{"compound": "NH₂/NH-terminated β-Si₃N₄(0001) (6.0 NH₂ nm⁻², 6.0 NH nm⁻²)", "system": "band of the rock of NH2 bonded to Hf and Si (mixed with the Si-N stretch of NH2 bonded to Hf and Si; one mode per cell) at the reacting site before the step N-HfCl2(NH2)* + NH3 → N-HfCl(NH2)2* + HCl (earlier: HfCl4 binds at N-H and loses Cl as HCl, then NH3 replaces the grafted group's Cl with NH2, releasing HCl), 1.5 nm² cell", "method": "GGA-PBEsol", "remark": "not checked against measurements", "surface-normal component of the infrared intensity per cell [km/mol]": 30}
{"compound": "amorphous In-Ga-Zn-O (In:Ga:Zn = 4:1:1)", "system": "O atom (neighbours Ga at 1.80 Å (which has 4 O), In at 2.08 Å (5 O), In at 2.11 Å (6 O)), defect-free, quenched sample 5, 1 eV broadening, energy scale calibrated to ZnO's measured peak", "method": "LAK with a full core hole on r²SCAN geometries", "remark": "not checked against measurements; a learned potential made the glass", "maximum cross-section σ_max of the 1st of 3 O K-edge absorption peaks [Mb]": 1.11, "σ_peak (O K-edge, 2nd of 3 peaks) [Mb]": 0.80, "photoabsorption cross-section σ at the 3rd of 3 O K-edge peaks [Mb]": 0.50}